DFT results

HCOOH(ads) → COOH(ads) + H(ads) on Rh(211) at a CO precoverage of 9.4 nm⁻², 1.07 nm² cell / RPBE//rev-vdW-DF2 (remark: the barrier may be too high, as the path starts above the reactants' lowest state) / transition-state energy relative to that on the clean surface, both referenced to the gas phase: 1.70 eV
HCOOH(a) → COOH(a) + H(a) on Ru(0001) precovered with 1.3 1,5-COD/nm², 1.59 nm² cell, cod: 1,5-cyclooctadiene / rev-vdW-DF2 (remark: this method missed its lab check on clean surfaces' barriers; the clean surface's cell may differ in width) / transition-state energy relative to that on the clean surface, both referenced to the gas phase: 0.12 eV
Ir(CH₂CHCH₂)(CO)₃(ads) → Ir(CH₂CHCH)(CO)₃(ads) + H(ads) on Ir(111) at a CH₂CHCH₂ precoverage of 3.1 nm⁻², 1.61 nm² cell / rev-vdW-DF2 (remark: this method missed its lab check on clean surfaces' barriers; the barrier may be far too high, as the path may not begin at the reactant's lowest pose; it binds differently on the clean surface) / transition-state energy relative to that on the clean surface, both referenced to the gas phase: 0.99 eV
MoOCl₄* → MoCl₄* + O* on Mo(321) precovered with 5.4 Al/nm², 1.11 nm² cell / rev-vdW-DF2 (remark: this method missed its lab check on clean surfaces' barriers; the clean surface's value is doubtful) / transition-state energy relative to that on the clean surface, both referenced to the gas phase: 1.83 eV